First-principles data

We ran r²SCAN on Ca₂C₃ (I4/mmm) and found that its energy above competing phases is 80 meV/atom.
We ran r2SCAN+rVV10 on HgTh₂N₂S₂ (C2/m) and found that its energy above competing phases is 90 meV/atom.